polar Pca2₁ phase of HfO<sub>2</sub> with 6.25 cat.% Te, stress-free, Hf<sub>30</sub>Te<sub>2</sub>O<sub>64</sub> SQS supercell, one configuration by r2SCAN meta-GGA (remark: not checked against measurements) -> a-axis lattice parameter 5.272 Å, lattice constant b 5.049 Å, lattice parameter c 5.071 Å
polar orthorhombic (Pca21) ZrO2 with uncompensated vacancies on 3.12% of the O sites, stress-free, Zr32O62 cell by r2SCAN meta-GGA (remark: not checked against measurements) -> a-axis lattice parameter 5.282 Å, lattice constant b 5.074 Å, lattice parameter c 5.079 Å
wz-GaN with a cation-site Lu concentration of 8.33%, film orientation (0001), -3% biaxial strain, Ga<sub>44</sub>Lu<sub>4</sub>N<sub>48</sub> simulation cell, one quasi-random structure by r2SCAN meta-GGA (remark: not checked against measurements) -> a-axis lattice parameter 3.131 Å, lattice parameter c 5.313 Å
Si-substituted Al<sub>0.67</sub>Sc<sub>0.33</sub>N in the zinc blende structure, 12.5% of cation sites, charge-balanced by empty cation sites (4.17% of cation sites), stress-free, Al<sub>24</sub>Sc<sub>16</sub>Si<sub>6</sub>N<sub>48</sub> SQS supercell, one configuration by r2SCAN meta-GGA (remark: not checked against measurements) -> a-axis lattice parameter 4.519 Å